formula & symmetry & theory & lowest optical phonon at the zone centre (negative if imaginary) [cm⁻¹] \\
\hline
monoclinic In$_2$CuGa$_3$O$_6$ & C2/m, monoclinic & DFT (PBEsol) & 29.05 \\
tetragonal Sc$_2$PSe & P4/mmm, tetragonal & MACE-MPA-0 (machine-learned potential) & 103.5 \\